Calculated properties

Q: What does r2SCAN+U+rVV10 give for (NH4)2VO(P2O7) in P4bm?
A: The V<sub>zz</sub>(N) is -0.93 ×10²¹ V/m², the N quadrupolar asymmetry parameter η<sub>Q</sub> is 0.64, the magnitude of the N quadrupole coupling constant is 0.461 MHz, the highest NQR transition frequency for N is 0.419 MHz, the V<sub>zz</sub>(V) is 8.89 ×10²¹ V/m² and the V quadrupolar asymmetry parameter η<sub>Q</sub> is 0.00.

Q: What does r²SCAN give for VMnB<sub>4</sub> in P6/mmm?
A: The V<sub>zz</sub>(V) is 1.40 ×10²¹ V/m², the V quadrupolar asymmetry parameter η<sub>Q</sub> is 0.00, the magnitude of the V quadrupole coupling constant is 1.76 MHz, the highest NQR transition frequency for V is 0.377 MHz, the V<sub>zz</sub>(Mn) is 2.45 ×10²¹ V/m² and the Mn quadrupolar asymmetry parameter η<sub>Q</sub> is 0.00.